Compound; Symmetry; Theory; Result
Mn(CO3)(O2); P1; r2SCAN+U+rVV10 shifted to the HSE06 gap; "589 nm refractive index along an indicatrix axis inclined at 22° to a 1.76; refractive index at 589 nm in a direction 49° from the b axis 1.88; refractive index at 589 nm at 35° to the c axis 2.59"
V3Sb(PO4)6; P1, #1; r2SCAN shifted to the HSE06 gap; "refractive index n (λ = 589 nm) 1.26; optical absorption coefficient for vertical transitions at a wavelength of 589 nm 28 per μm"
Rb6CrF12; P-1; r2SCAN shifted to the HSE06 gap; refractive index at 589 nm at 20° to the c axis 1.49
Rb3FeSe4; C2; r2SCAN+rVV10 shifted to the HSE06 gap; "n (E ∥ b, λ = 589 nm) 2.30; refractive index at 589 nm at 38° to the c axis 2.40; 589 nm refractive index along an indicatrix axis inclined at 51° to a 2.84"
CsAgRuCl6; C2, #5; r2SCAN+rVV10 shifted to the HSE06 gap; refractive index n (λ = 589 nm) 1.19
Ba5TaN4F2; Amm2, #38; r2SCAN shifted to the HSE06 gap; "index of refraction for a-polarized light (589 nm) 2.28; n (E ∥ b, λ = 589 nm) 2.32; nc(589 nm) 1.92"
MoO(SO4); P-1, #2; r2SCAN+U shifted to the HSE06 gap; refractive index n (λ = 589 nm) 2.11
Au2SCl2; P-1, #2; r2SCAN+rVV10 shifted to the HSE06 gap; refractive index n (λ = 589 nm) 1.99